First-principles data

| compound | space group | method | dω_max/dP [cm-1/GPa] | Grüneisen constant of the highest-frequency vibration | minimum mode Grüneisen parameter for frequencies at or above 50 cm-1 | bulk modulus of elasticity [GPa] |
|---|---|---|---|---|---|---|
| Zr5CuSn3 | P6_3/mcm, hexagonal | r2SCAN | 3.5 | 1.63 | 0.6 | 117 |